We ran hybrid DFT (HSE06) on Be on Ga's site next to a vacancy of Ga in β-Ga2O3 (C2/m) (charge -1, spin 1/2, on the Ga site with 4 O at a mean 1.84 Å and the Ga site with 6 O at a mean 2.00 Å, about C1 symmetry, nucleus: Ga with 5 O at 1.86 to 2.05 Å, 2.72 Å from the atom with the most spin) (remark: this charge is never the stable one; the ground state is unsure) and found that its quadrupole coupling eQVzz/h of ⁶⁹Ga is 17.8 MHz, its field-gradient asymmetry η is 0.82, its net spin on the atom (in its Voronoi cell) is 0.002 electrons, its net s spin on the atom (in its PAW sphere) is -0.001 electrons and its net d spin on the atom (in its PAW sphere) is 0.001 electrons.
We ran hybrid DFT (HSE06) on a nearest-neighbor Mn_Ga–B_Ga pair in wurtzite GaN (charge +2, spin 1, about Cs symmetry, nucleus: Ga with 4 N at 1.93 to 2.02 Å, 3.2 Å from the atom with the most spin, mean of 2 alike) and found that its quadrupole coupling eQVzz/h of ⁶⁹Ga is 24.3 MHz, its field-gradient asymmetry η is 0.06, its net spin on the atom (in its Voronoi cell) is 0.006 electrons, its net s spin on the atom (in its PAW sphere) is 0.002 electrons and its net p spin on the atom (in its PAW sphere) is 0.004 electrons.